Calculated properties

With r²SCAN, we obtain for Zr2ZnSi (Amm2) (remark: metallic, and in good metals electrons carry most of the heat) a Pugh's ductility index (B/G) of 1.58, a P-wave velocity V_P of 6.24 km/s, a transverse speed of sound of 3.66 km/s, an average acoustic velocity of 4.05 km/s, a Debye temperature θ_D of 457 K and a theoretical minimum κ_L of 1.1 W m-1 K-1.